First-principles data

When InLi3 (I4/mmm) is calculated with r²SCAN, the density of states within about 0.2 eV of the Fermi level is 0.361 states/eV per atom and the mean Fermi velocity is 8.322 10⁵ m/s.
When a (001) slab of C11b tungsten disilicide (15.6 Å film) is calculated with r²SCAN, the density of states within about 0.2 eV of the Fermi level is 0.269 states/eV per atom.
We ran RPBE on a (0001)-oriented film of cobalt (about 8 Å thick, with Pd for the outermost Co) and found that its density of states within about 0.2 eV of the Fermi level is 1.001 states/eV per atom, its spin polarisation near the Fermi level is -61.74 % and its largest spin moment on one atom is 1.754 μB.
We ran r²SCAN on a (11-20) slab of AlB2-type magnesium diboride (P6/mmm) (4.6 Å film) and found that its density of states within about 0.2 eV of the Fermi level is 0.458 states/eV per atom.
When a (101) slab of Ca3Cl2Cu2O4 (I4/mmm) (11.4 Å film) is calculated with r²SCAN, the density of states within about 0.2 eV of the Fermi level is 0.177 states/eV per atom.
We ran LDA on a (100) slab of O4TiV (Cmmm) (9.6 Å film) and found that its density of states within about 0.2 eV of the Fermi level is 0.397 states/eV per atom and its spin polarisation near the Fermi level is 65.48 %.
We ran GGA-PBE on a (010)-oriented film of chromium arsenide (about 7 Å thick) and found that its density of states within about 0.2 eV of the Fermi level is 0.703 states/eV per atom, its spin polarisation near the Fermi level is 45.57 % and its largest spin moment on one atom is 2.799 μB.
When CsCl-type RuSc is calculated with GGA-PBE, the density of states within about 0.2 eV of the Fermi level is 0.962 states/eV per atom.